First-principles data

Compound; Space group; System; Method; Remark; Result
O-deficient antipolar orthorhombic (Pbca) Hf0.5Zr0.5O2 with 1.56% of the O sites vacant, uncompensated; -; in-plane lattice fixed to the polar phase's (001) plane at -2% biaxial strain, most stable orientation of this phase, one Hf16Zr16O63 special quasirandom structure; HSE06 on r2SCAN+rVV10 geometries; not checked against measurements; energy relative to the polar Pca21 film -44.0 meV per formula unit
Ga1 N1; -; gold dopant on a gallium site, spin magnetic moments of 3 and 2 μB in charge states +1 and 0, respectively; HSE06 hybrid DFT; such energies were too low in their lab check; "vertical emission energy if radiative (electron capture at charge +1) 1.96 eV; vertical photoionization energy (electron release from charge 0) 2.83 eV; vertical emission energy if radiative (hole capture at charge 0) 0.38 eV; vertical photoionization energy (hole release from charge +1) 1.25 eV"
a-InGaZnO4 at a low density of 4.75 g/cm³; -; O atom (bonded to 1 In, 1 Ga and 1 Zn at 1.86 to 2.20 Å), pristine structure from quench run 8; LAK on r2SCAN geometries; "such values missed their lab check; a learned potential made the glass"; quadrupole coupling C_Q of ¹⁷O 4.13 MHz
monoclinic HfO2; P21/c, monoclinic; pair made of a nitrogen interstitial defect and a nitrogen interstitial defect, charge +1, spin 1/2, about C1 symmetry, nucleus: N with 1 N at 1.31 Å, 1 O at 1.38 Å and 3 Hf at 2.12 to 2.87 Å, part of the defect and with the most spin; DD-PBE0 on HSE06 geometries; this charge is never the stable one; "isotropic ¹⁴N hyperfine coupling a 63.6 MHz; axial ¹⁴N hyperfine coupling b (A∥ = a + 2b) 22.8 MHz; quadrupole coupling eQVzz/h of ¹⁴N 5.39 MHz; net spin on the atom (in its Voronoi cell) 0.377 electrons"
clean Si(001)-(2×1) surface; -; "reaction Si4H10(g) → Si2H5* + Si2H5* (dissociative adsorption; the two halves go to facing atoms of two dimer rows) at whichever two nearby dimer atoms give the lowest path (bare Si and bare Si), lateral cell area of 2.36 nm²"; r2SCAN+rVV10; "not checked against measurements; a state with two lone dangling bonds may have a lower, spin-polarized form"; reaction energy (from the separated reactants to the product) -2.56 eV
the reaction ring-C5* → CCCCC* on Mo(321); -; ring-C5: a ring of bare carbon atoms; harmonic transition-state theory on rev-vdW-DF2; this method missed its lab check on barriers; "log10 of the forward rate constant in s⁻¹ (200 °C) 9.7; log10 of the forward rate constant in s⁻¹ (300 °C) 10.3; log10 of the forward rate constant in s⁻¹ (400 °C) 10.7; log10 of the backward rate constant in s⁻¹ (300 °C) -7.3"
Ge–O bond rupture in GeH3-OH on reaction with HF in aqueous medium; -; associative pathway, 3 additional explicit waters, etchant concentration 1 mol/L; ωB97M-V/C-PCM//B3LYP-D4; "this method missed its lab check; in ωB97M-V/SMD it lies below a neighboring minimum, so is no barrier from that side"; "Gibbs energy of the first transition state relative to the separated reactants (Ge-F forms and 2 H transfers, 25 °C) 68.9 kJ/mol; Gibbs energy of the second transition state relative to the separated reactants (2 H transfers, 25 °C) 68.0 kJ/mol"
the gas-phase ligand exchange Si(CH3)4 + BH3 → SiH(CH3)3 + BH2CH3; -; -; CCSD(T)//ωB97X-D3(BJ); not checked against measurements; reaction enthalpy at 298 K -6.7 kJ/mol
Ru; P63/mmc; solute Au on the (0001) surface, unreconstructed, with the A step (close-packed, with a square microfacet), on the vicinal (01-19) surface with terraces 10.5 Å wide on average, between A and B steps in turn, one Au per 8.1 Å of step, with Au as an adatom on the terrace, in an fcc hollow; GGA-PBEsol; -; "height above the unrelaxed terrace 2.11 Å; shortest Au-Ru distance 2.67 Å"
otherwise clean GaAs(001)-β2(2×4); -; reaction Cl* + H* → HCl(g) (recombinative desorption) at a threefold atom at the trench's edge and the dimer atom that it bears (Ga-Cl and As-H), 2.55 nm² cell; transition-state theory on r2SCAN+rVV10; "this method missed its lab check on barriers; the products lie above the transition state"; "log10 of the rate constant of crossing the barrier in s⁻¹ (400 °C) 4.2; log10 of the rate constant of crossing the barrier in s⁻¹ (550 °C) 5.8; log10 of the rate constant of crossing the barrier in s⁻¹ (700 °C) 7.0"
gaseous SnMe3(CH2Ph)⁻; -; doublet, anion of: (benzyl)trimethyltin; ωB97X-D3(BJ); the ion is at best metastable; "Hirshfeld charge on the Sn atom 0.24 e; least positive Hirshfeld charge on one methyl ligand -0.30 e; most positive Hirshfeld charge on one methyl ligand -0.24 e; Hirshfeld charge on the benzyl ligand -0.48 e; Hirshfeld spin population on the Sn atom 0.45; lowest Hirshfeld spin population on one methyl ligand 0.01"
dissociation of Mn(OH)⁺ into Mn and OH⁺ in the gas phase; -; -; ωB97M-V//ωB97X-D3(BJ); not checked against measurements; dissociation energy at 0 K 8.72 eV
first transition state in the aqueous cleavage of the Si-N bond of Si(OH)3-N(SiH3)2 (a cluster model of silicon nitride) by two HF; -; "3 further explicit waters, etchant at 1 mol/L, its parts already together, associative path; at this point: Si-F forms"; B3LYP-D4/C-PCM; -; "Si-N distance (bond to the leaving group) 1.721 Å; magnitude of the imaginary frequency 123 cm-1; Si-F distance (forming bond) 2.261 Å; angle between the forming bond and the bond to the leaving group 84 degrees"
InP (F-43m) with C on 6.25% of the In sites (1.2×10²¹ cm⁻³); -; periodic array of neutral dopants, at the undoped r2SCAN+rVV10 lattice, site symmetry 3m, no spin-orbit coupling; r2SCAN meta-GGA; "not checked against measurements; another form is close in energy, and other methods may prefer it"; "shift on doping of the lowest level into which the valence band edge splits (minority spin) -0.054 eV; spectral weight of the lowest level into which the valence band edge splits (minority spin) 55 %; shift on doping of the second-lowest level into which the valence band edge splits (minority spin) 0.134 eV; spectral weight of the second-lowest level into which the valence band edge splits (minority spin) 16 %; shift on doping of the third-lowest level into which the valence band edge splits (minority spin) 1.207 eV; spectral weight of the third-lowest level into which the valence band edge splits (minority spin) 9 %"
α-quartz SiO2; -; pair made of a fluorine dopant on an oxygen site and a tin dopant on a silicon site, charge 0, spin 1/2, about C1 symmetry, nucleus: O with 1 Si at 1.59 Å and 1 Sn at 1.97 Å, 1.97 Å from the atom with the most spin; PBEsol on HSE06 geometries; -; "isotropic ¹⁷O hyperfine coupling a -45.6 MHz; axial ¹⁷O hyperfine coupling b (A∥ = a + 2b) -17.0 MHz; quadrupole coupling eQVzz/h of ¹⁷O -4.70 MHz; net spin on the atom (in its Voronoi cell) 0.104 electrons"
2nd TS for Ge-Si cleavage with OH⁻(aq) as the etching species and the GeH(GeH3)(SiH3)-SiH3 cluster standing in for SiGe; -; "3 further explicit waters, etchant at 1 mol/L, direct path with no adduct; at this point: H transfer"; ωB97M-V/SMD//B3LYP-D4; -; "intrinsic atomic orbital charge on the central Ge 0.51 e; intrinsic atomic orbital charge on the leaving Si 0.03 e"